DFT results

triclinic C₁₈H₂₆N₄O₁₂Zn [P1̄, No. 2] was studied in r²SCAN+rVV10, where its hole effective mass at 7 degrees from the direction perpendicular to the bc plane equals 10 m₀.
tetragonal KBiF₆ [P4₂/mcm, No. 132] was studied in r2SCAN, where its hole effective mass m_h* in the (001) plane equals 26 m₀ and its hole effective mass along c equals 8.4 m₀.
orthorhombic La₃SiN₄F [Pnma, No. 62] was studied in r2SCAN, where its m_h* (∥ b) equals 0.89 m₀, its hole effective mass along c equals 2.7 m₀ and its effective hole mass parallel to a equals 4.5 m₀.
Within r²SCAN+rVV10, K2Pu2HfSe6 [C2/m] is found to have an effective hole mass parallel to a of 28 m₀.
Co2Ta2O7 [C2/m] was studied in r²SCAN+U, where its m_h* (∥ b) equals 3.3 m₀, its m_h* (2° from c) equals 9.2 m₀ and its hole effective mass at 2 degrees from the direction perpendicular to the bc plane equals 17 m₀.
Within r²SCAN+rVV10, orthorhombic TlPbI₃ [Cmcm, No. 63] is found to have a hole effective mass along c of 0.62 m₀, an effective hole mass parallel to a of 0.76 m₀ and a m_h* (∥ b) of 1.0 m₀.
K2Er2NpSe6 [C2/m] was studied in r²SCAN+rVV10, where its m_h* (∥ b) equals 2.4 m₀ and its effective hole mass parallel to a equals 6.0 m₀.
Within r2SCAN, orthorhombic LaBi₃V₄O₁₆ [C222, No. 21] is found to have an effective hole mass parallel to a of 0.75 m₀, a m_h* (∥ b) of 4.2 m₀ and a hole effective mass along c of 29 m₀.
BiRhO3 [Pnma] was studied in r2SCAN, where its m_h* (∥ b) equals 1.5 m₀, its effective hole mass parallel to a equals 1.9 m₀ and its hole effective mass along c equals 1.9 m₀.
tetragonal NaMnSb [P4/nmm, No. 129] was studied in r2SCAN, where its hole effective mass m_h* in the (001) plane equals 0.44 m₀ and its hole effective mass along c equals 4.9 m₀.
Within r²SCAN+rVV10, monoclinic BaYMnTe₄ [P2₁/m, No. 11] is found to have a m_h* (∥ b) of 0.050 m₀, a hole effective mass at 11 degrees from the direction perpendicular to the bc plane of 5.1 m₀ and a m_h* (11° from c) of 12 m₀.
triclinic LiMnBr₄ [P1̄, No. 2] was studied in r²SCAN+U+rVV10, where its effective hole mass 15° away from the [111̄] direction equals 1.3 m₀, its effective hole mass 12° away from the [011] direction equals 1.5 m₀ and its effective hole mass 31° away from the [11̄0] direction equals 4.2 m₀.
hexagonal CaSe [P6₃/mmc, No. 194] was studied in r²SCAN+rVV10, where its hole effective mass m_h* in the (001) plane equals 0.59 m₀ and its hole effective mass along c equals 0.86 m₀.
Within r²SCAN+U, MgZnMoO4 [Imma] is found to have a m_h* (∥ b) of 1.8 m₀, a hole effective mass along c of 1.9 m₀ and an effective hole mass parallel to a of 3.3 m₀.
Within r²SCAN+rVV10, KLi2NbSe4 [I-42m] is found to have a hole effective mass m_h* in the (001) plane of 1.8 m₀ and a hole effective mass along c of 0.92 m₀.
Within r²SCAN+rVV10, triclinic NpPuO₆ [P1̄, No. 2] is found to have a hole effective mass along [111̄] of 3.9 m₀ and a hole effective mass m_h* at 8° from [100] of 24 m₀.